Computed values

We ran rev-vdW-DF2 on copper replacing one host atom in the outermost plane of the molybdenum (110) surface (remark: this method missed its lab check on pure metals) and found that its substitution energy E_sub (Cu on the Mo site, elemental solid reference states) is 0.13 eV and its segregation energy ΔE_seg referenced to a like site 4.4 Å beneath the surface (negative values favour this site) is -0.95 eV.
We ran HSE06 ΔSCF on r2SCAN+rVV10 geometries on an O atom (bonded to H and Si, and to Si of the surface) of intact adsorbed SiMe3(OH) on clean Si(100)-p(2×2) with buckled dimers (surface concentration Γ = 0.85 nm⁻²) (remark: its lab check passed, but had no case like this; at best metastable, as a reacted form is lower) and found that its O 1s core-electron binding energy (CEBE) from the adsorbate-free substrate's vacuum level on a scale anchored to one measured line is 539.01 eV.
We ran LAK on r2SCAN geometries on an In atom (bonded to 5 O; 3.35 Å from the defect) at an O vacancy holding one H (charge +1; as H on metal; the missing O was bonded to 2 In and 2 Zn; nearest metals In at 1.9 Å, In at 2.4 Å, Zn at 2.8 Å, Zn at 2.8 Å and Zn at 3.0 Å) in a-InGaZnO4 obtained at a quenching rate of 270 K ps⁻¹ (remark: such values missed their lab check, which had only other elements; a learned potential made the glass) and found that its C_Q (e²qQ/h) of ¹¹⁵In is -254 MHz.
When the gas-phase dissociation Hf(MeCp)2(OMe) → Hf(MeCp)2 + OCH3 is calculated with r2SCAN-D4//ωB97X-D3(BJ) (remark: not checked against measurements; a ground state's spin is unsure), the bond strength (BDE, 0 K) is 4.93 eV.
When Ti at the Rh Σ11 (113) symmetric tilt GB with [1-10] tilt axis (fcc) (1 solute atom per 0.84 nm²) is calculated with DFT (r2SCAN) (remark: not checked against measurements), the solute energy at the fracture surface, left in place after cleavage, relative to substitutional solution in bulk Rh (negative = segregates) is 0.03 eV.
When the gas-phase reaction MoOF3 + SiH4 → Mo(O)HF2 + SiH3F is calculated with ωB97M-V//PBE0-D3(BJ) (remark: not checked against measurements), the enthalpy of activation at 298 K (one step, relative to separated reactants) is 15.7 kJ mol⁻¹, the GTS − ΣG(separated reactants) at 298 K and 1 bar, one step is 63 kJ mol⁻¹, the GTS − ΣG(separated reactants) at 500 K and 1 bar, one step is 96 kJ mol⁻¹ and the GTS − ΣG(separated reactants) at 700 K and 1 bar, one step is 127 kJ mol⁻¹.
When the elementary step SiFI2* → SiFI* + I* on the Si-terminated (011) surface of PtSi (axes b < a < c) is calculated with RPBE//rev-vdW-DF2 (remark: the saddle has no imaginary mode on a rigid slab), the activation energy from the adsorbed reactant is 0.36 eV.
We ran RPBE ΔSCF on r2SCAN+rVV10 geometries on a surface Ti atom (bonded to 5 Si, and to O of the adsorbate; level with the adsorbate-free surface's top heavy atom) beside reacted O2 (split into 2 × O (on Si and Ti)) on bare, unpassivated (001) surface of the C54 polymorph of TiSi2 (surface concentration Γ = 0.64 nm⁻²) (remark: its lab check passed, but had no case like this; the thin slab distorts; the surface is metastable, as it has a lower form; other products may be lower) and found that its Ti 2p3/2 binding energy shift relative to the substrate peak is 0.94 eV.
When the intermediate in the aqueous cleavage of the Si-O bond of Si(OH)3-OSi(OH)3 (a cluster model of SiO2) by acid hydrolysis with H3O⁺ (no further explicit waters, etchant at 1 mol/L, associative path; at this point: adduct) is calculated with ωB97M-V/SMD//B3LYP-D4, the Wiberg bond order (WBO) of the silicon–oxygen bond to the leaving group is 0.37, the IAO charge on the central Si atom is 1.92 e and the partial charge on the leaving oxygen from intrinsic atomic orbital analysis is -0.82 e.
We ran r2SCAN ΔSCF on r2SCAN+rVV10 geometries on a C atom (bonded to H and 2 C) of intact adsorbed acetylacetone (enol) on Ru(0001) with one hcp-bound O atom per four top-layer Ru atoms (2×2 periodicity) (surface concentration Γ = 0.99 nm⁻²) (remark: not checked against measurements) and found that its core-level C 1s binding-energy shift (relative to C bonded to H and 2 C in gaseous Hacac, after adding the adsorbate-free surface's work function) is -0.58 eV, its initial-state part of the C 1s shift (relative to C bonded to H and 2 C in gaseous Hacac, after adding the adsorbate-free surface's work function) is 1.52 eV and its final-state (screening) part of the C 1s shift (relative to C bonded to H and 2 C in gaseous Hacac, after adding the adsorbate-free surface's work function) is -2.10 eV.
We ran LDA on r2SCAN+rVV10 geometries on a free-standing (100) slab of polar orthorhombic (Pca21) ZrO2 with 6 cation layers (polar axis c, 1×2 cell, bare, doped with 1 Si for Zr per 51 Å² cell, dopants in the second cation layer) (remark: the same calculation in r2SCAN+rVV10 missed its lab check; includes the doped film's leaving its phase; includes the doped film's leaving its phase with the dopants in the middle) and found that its E_seg (vs. middle of the slab, negative = favorable) is 0.003 eV per Si.
When initially bare MgO(100) with 5.7 O per nm² removed and 2 Br put in place of each (surface area of 1.41 nm² per cell) is calculated with r2SCAN+rVV10 (remark: a rebuilt layer, which a real surface needn't reach), the valence band maximum of the slab's upper half relative to vacuum is -7.18 eV and the lowest unoccupied state in the upper half of the slab, referenced to the vacuum level is -2.65 eV.
We ran ωB97M-V//ωB97X-D3(BJ) on gas-phase fragmentation of the CCl2BrI⁻ anion to CClBrI⁻ and atomic chlorine (remark: not checked against measurements) and found that its ΔE_diss(0 K) is 2.43 eV.
We ran DFT-PBEsol on rutile TiO2 with 1 Ca for Ti and 2 Ta for Ti in 8 formula units (lowest arrangement found, stress-free, space group Cm, the ideal rutile cell's axes a ≤ b, single domain at 0 K and fixed strain) (remark: the same calculation in r2SCAN+rVV10 missed its lab check; the cell is polar, so this may be a frozen ferroelectric's response; undoped rutile TiO2 comes out much too soft) and found that its mean static relative permittivity is 106, its static k-value in the a direction is 113, its b-axis static k value is 113 and its εc(0) is 92.7.
When layered hexagonal (held flat) AlN with Gd on 4.17% of the cation sites (stress-free, one quasi-random Al46Gd2N48 cell) is calculated with DFT (r2SCAN) (remark: not checked against measurements), the ΔE relative to wurtzite is 243.3 meV per formula unit.
When the reaction As4(g) → As4* (adsorption of a growth species) on clean GaP(001)-2×4 with mixed dimers (in-plane supercell area of 2.36 nm²) is calculated with r2SCAN+rVV10, the shortest bond from the adsorbed As to the surface's Ga is 3.03 Å.
We ran scalar-relativistic CCSD(T) on a neutral Br atom interacting with a neutral Pt atom in vacuum (lowest state found, classical two-body scattering using the repulsive portion of V(R), COM collision energy) (remark: not checked against measurements) and found that its momentum-transport cross section for collisions at 100 eV is 4.85 Å², its momentum-transport cross section for collisions at 300 eV is 3.22 Å², its momentum-transport cross section for collisions at 1000 eV is 1.85 Å² and its momentum-transport cross section for collisions at 3000 eV is 1.02 Å².
We ran ωB97M(2)//PBE0-D3(BJ) on gaseous CoCl2(AsH3) and found that its energy of the broken-symmetry doublet relative to the quartet is 41.1 kJ mol⁻¹.
When an In atom (bonded to 6 O at 2.05 to 2.49 Å) in a-InGaZnO (In:Ga:Zn = 2:1:1) (pristine, quenched model 2) is calculated with DFT (r2SCAN) (remark: such values missed their lab check, which had only other elements; a learned potential made the glass), the C_Q (e²qQ/h) of ¹¹⁵In is -112 MHz and the asymmetry parameter η of the electric field gradient tensor is 0.85.
We ran harmonic transition-state theory on r2SCAN+rVV10//rev-vdW-DF2 on SiI2OC(CH3)(CHC(CH3)(O))* → SiIOC(CH3)(CHC(CH3)(O))* + I* on Co/Si-terminated CoSi(100) (remark: the same calculation in rev-vdW-DF2 missed its lab check on barriers; an adsorbate has partly split; only an estimate, as no saddle converged; the slab's lower magnetic state isn't used) and found that its log10(k1/s⁻¹), forward step, T = 200 °C is 10.9, its log10(k1/s⁻¹), forward step, T = 300 °C is 11.1 and its log10(k1/s⁻¹), forward step, T = 400 °C is 11.3.
We ran r2SCAN+rVV10 on In adatom on free-standing graphene with a divacancy (remark: not checked against measurements; leaving the opening costs more) and found that its ΔE‡ for passage through the sheet from the most stable site is 0.95 eV.
We ran rev-vdW-DF2 on the reaction Ti(C2H4)CpCl2* → TiCpCl2* + C2H4* on Al-terminated γ-TiAl(110) and found that its r(Ti···C) of the scissile bond in the transition structure is 2.91 Å, its abs(ν_imag) at the TS, rigid slab is 73 cm^-1, its net Bader charge on the adsorbate in the activated complex is -0.79 e and its ZPE(TS) − ZPE(reactant state) is 0.05 eV.
When the gas-phase dissociation AuCl(CNMe)⁻ → AuCl + CNMe⁻ (as loosely held pieces) (CNMe: methyl isocyanide) is calculated with ωB97M-V//ωB97X-D3(BJ) (remark: not checked against measurements), the ΔE_diss(0 K) is 3.46 eV.
We ran hybrid DFT (HSE06) on As-site Ge (Ge_As) in monoclinic As2Te3 (4i lattice site, nearest-neighbour shell of 6 Te atoms, mean separation 2.87 Å) (remark: spin-orbit coupling matters here, and is left out; may be too deep; a charge may not be stable; a less sure level; this method missed its lab check) and found that its (0/+1) charge transition level above the VBM is 0.18 eV and its (0/+1) charge transition level below the CBM is 0.59 eV.
We ran PBEsol ΔSCF on r2SCAN+rVV10 geometries on a C atom (bonded to 2 O and C, and to O of the surface) of intact adsorbed CF3COOH on am-HfO2 with a surface OH concentration of 6.7 per nm² (surface concentration Γ = 0.84 nm⁻²) (remark: not checked against measurements; one small patch, and a learned potential made the glass; at best metastable, as a reacted form is lower; a bond of the surface opens) and found that its C 1s binding energy shift relative to C bonded to 2 O and C in gas-phase CF3COOH is -2.37 eV.
We ran B2GP-PLYP-D3(BJ)//ωB97X-D3(BJ) on the gas-phase dissociative ionization e⁻ + BMeBr2 → BMeBr + Br⁺ + 2 e⁻ (remark: not checked against measurements) and found that its Eth (thermochemical, 0 K) is 16.01 eV.
We ran r2SCAN+rVV10 on the removal of one surface atom as AgCl(g) on Cl-covered Ag(100) at a coverage of 9.0 Cl atoms/nm², starting from the clean surface (surface area of 1.33 nm² per cell) (remark: not checked against measurements; a rebuilt layer, which a real surface needn't reach; an upper bound) and found that its E_removal (easiest site found, any ligands from the surface) is 2.60 eV.
We ran r2SCAN+rVV10 on the etch step (*O)3Zr(OH) + HCl(g) → (*O)3ZrCl + H2O(g) (HCl replacing OH; Zr in place of the reacting Si atom) on α-cristobalite SiO2(101) surface with 4.9 single silanols/nm² (simulation cell of 1.63 nm²) (remark: this method missed its lab check on barriers; a higher saddle may lie on the way; the saddle covers only a later part of the step; the saddle covers only part of the step; the saddle may be that of another motion) and found that its ΔE‡_rev (adsorbed products → TS) is 0.09 eV.
We ran r2SCAN+rVV10 on Al:HfO2 (polar Pca2_1, 12.5% cation substitution, adjacent cation planes ⊥ a filled in sequence, compensating vacancies on 3.12% of O sites) (zero stress, Hf28Al4O62 supercell, homogeneous switching with the polar and spacer layers exchanging roles) and found that its cell volume per cation at the saddle point is 34.06 Å^3 and its calculated band gap (at the transition state) is 4.61 eV.
We ran r2SCAN+rVV10 on an m-Hf0.5Zr0.5O2 (-111) slab in vacuum (P21/c, 5 cation layers) (alternating planes of hafnium and zirconium, uptake of 5 H2O per 44 Å² cell on each face) (remark: not checked against measurements) and found that its tensile (+) or compressive (−) surface stress along the cell's 6.73 Å axis is 1.25 N/m, its surface stress in the in-plane direction orthogonal to the 6.73 Å edge of the surface cell (positive values tensile) is 1.06 N/m and its magnitude of the surface shear stress along the 6.73 Å cell edge is 0.09 N/m.
We ran HSE06 (partly with r2SCAN force constants) + T-matrix on B-site Fe (Fe_B) in c-BN (charge state 0, 5 unpaired spins) (remark: not checked against measurements; leaves out scattering by the defect's spin or reorientation) and found that its phonon frequency at the scattering resonance is 7.1 THz.
We ran LAK on r2SCAN geometries on a Zn atom (bonded to 4 O; 2.91 Å from the defect) at an O vacancy holding one H (charge +1; as H on metal; the missing O was bonded to 1 In and 3 Zn; nearest metals Zn at 1.9 Å, In at 1.9 Å, Zn at 2.1 Å, Zn at 2.6 Å and Zn at 3.3 Å) in amorphous ternary oxide containing indium and zinc in a mole ratio of 1 to 1 (remark: such values missed their lab check; a learned potential made the glass) and found that its ⁶⁷Zn NQCC (C_Q) is 27.8 MHz.